We ran r2SCAN on r2SCAN+rVV10 geometries on an N atom (bonded to 2 C and Zr) of intact adsorbed Zr(NMe2)4 on clean CoSi2(111) surface with Si–Co–Si trilayer termination (θ = 0.91 nm⁻²) and found that its N Bader charge (ground state) is -1.28 e.

When the aqueous cleavage of the Si-O bond of SiF3-OGe(OH)3 (a cluster model of SiGe's oxide) by OH⁻ (3 further explicit waters, etchant at 1 mol/L, associative path) is calculated with r2SCAN-D4/SMD//B3LYP-D4 (remark: this method missed its lab check; the vibrations don't confirm a saddle), the Gibbs free energy change at 25 °C on going from the separated reactants to transition state 4 (breaking of the Si-O bond) is -20.6 kJ mol⁻¹.